orthorhombic CsKPdBr$_{4}$ in Pmmm, neutral missing K atom, relative to the pure elements, supercell of 28 atoms
functional: PET-OMat-S+D3(BJ) (machine-learned potential)
defect formation energy: 4.13 eV

trigonal ordered HgS$_{0.5}$Se$_{0.5}$ in P3m1, neutral missing S atom, relative to the pure elements, supercell of 36 atoms
functional: PBE+D3
remark: doubtful: it includes the strain energy of another functional's geometry
defect formation energy: 1.31 eV

ZrTi3O8 in Cm, neutral H interstitial, 36-atom cell, from the pure elements
functional: AM05
remark: doubtful: it includes the strain energy of another functional's geometry
defect formation energy: 0.36 eV

orthorhombic ordered PbZr$_{0.5}$Ti$_{0.5}$O$_{3}$ in Pmm2, neutral missing O atom (next to 2 Zr), relative to the pure elements, supercell of 30 atoms
functional: DFT (PBE)
remark: doubtful: it includes the strain energy of another functional's geometry
defect formation energy: 4.99 eV

cubic ordered K$_{0.5}$Li$_{0.5}$Ti$_{2}$O$_{4}$ in F-43m, neutral missing O atom (3-fold site), relative to the pure elements, supercell of 28 atoms
functional: MACE-MPA-0 (machine-learned potential)
defect formation energy: 4.14 eV

triclinic YScAlN$_{3}$ in P1, neutral Sc on the Y site (site 2 of 2), relative to the pure elements, supercell of 24 atoms
functional: DFT (PBEsol)
remark: doubtful: it relaxed to a cell whose proportions differ from the given one's by over 8%
defect formation energy: -0.73 eV

tetragonal ordered HfGe$_{0.5}$Si$_{0.5}$O$_{4}$ in I-4, neutral missing Hf atom (site 2 of 2), relative to the pure elements, supercell of 24 atoms
functional: DFT (PBEsol)
defect formation energy: 17.11 eV

GaAlNAs in P3m1, neutral Ga-on-Al antisite, 36-atom cell, from the pure elements
functional: r²SCAN+D3(BJ)
remark: doubtful: it includes the strain energy of another functional's geometry
defect formation energy: 0.73 eV

tetragonal Rb$_{2}$Hf$_{2}$O$_{5}$ in P4/mmm, neutral missing Rb atom (8-fold site), relative to the pure elements, supercell of 36 atoms
functional: AM05
remark: doubtful: it includes the strain energy of another functional's geometry
defect formation energy: 3.51 eV

trigonal C$_{2}$As$_{2}$Te in P-3m1, neutral missing As atom, relative to the pure elements, supercell of 35 atoms
functional: rSCAN
remark: doubtful: it includes the strain energy of another functional's geometry
defect formation energy: 2.39 eV

rhombohedral Sc$_{2}$PbSnO$_{6}$ in R3, neutral missing Sc atom (site 2 of 2), relative to the pure elements, supercell of 30 atoms
functional: rVV10
remark: doubtful: it includes the strain energy of another functional's geometry
defect formation energy: 9.87 eV

cubic Ti$_{3}$Sn in Pm-3m, neutral missing Sn atom, Sn-rich limit, 32-atom supercell
functional: DFT (PBE)
remark: doubtful: it includes the strain energy of another functional's geometry
defect formation energy: 2.84 eV

NaBaCeAsO6 in F-43m, No. 216, neutral vacancy on the Na sublattice (V_{Na}), relative to the pure elements, supercell of 40 atoms
functional: DFT (PBEsol)
defect formation energy: 3.85 eV

MgZnSiO4 in Imma, neutral Si vacancy, 28-atom cell, from the pure elements
functional: DFT (PBEsol)
defect formation energy: 13.93 eV

trigonal ordered Sn$_{0.25}$Ge$_{0.75}$ in P3m1, neutral Sn on the Ge site (site 5 of 6), Ge-rich limit, 32-atom supercell
functional: DFT (r2SCAN)
defect formation energy: -0.34 eV

monoclinic AlSe in C2/m, neutral missing Al atom, Se-rich limit, 36-atom supercell
functional: rev-vdW-DF2
defect formation energy: 1.36 eV